When Ta3Ge2 (100) in P4/mbm, tetragonal (6.8 Å thick film) is calculated with HSE03 (remark: doubtful: it includes the strain energy of another functional's geometry), the surface energy σ is 2.3 J/m². When Ba2Pd6SnSb in C2/m, monoclinic is calculated with PBEsol, the density of states within about 0.4 eV of the Fermi energy is 0.450 states/eV per atom. When Mn8FeNi3As4 in P-43m is calculated with PBEsol, the theoretical band gap E_g is 0.0 eV. We ran PBEsol on a Zr dopant on a Nb site (Zr_{Nb}) in Nb2Ga3Al3 in P-4m2, tetragonal (1 in every 8 substituted) (remark: doubtful) and found that its substitutional energy is -0.4 eV. We ran r2SCAN on CsCrSe2 (11-20) in R-3m, rhombohedral (9.6 Å thick film) and found that its electron affinity (EA) is 2.8 eV. We ran revTPSS on a Se dopant on an O site (Se_{O}) in a sheet of Ge2O3 (1 in every 18 substituted) (remark: doubtful) and found that its E_vac − E_VBM is 5.8 eV. We ran r²SCAN+D3(BJ)-ATM on NbRhAl2 in P4/mmm, tetragonal and found that its cell volume per atom is 15 Å³/atom. We ran PBEsol on FeCo2Pt3 in Cm, monoclinic and found that its density of states within about 0.4 eV of the Fermi energy is 1.080 states/eV per atom, its spin polarization near the Fermi level is -48.17 % and its largest on-site spin moment is 2.809 μ_B.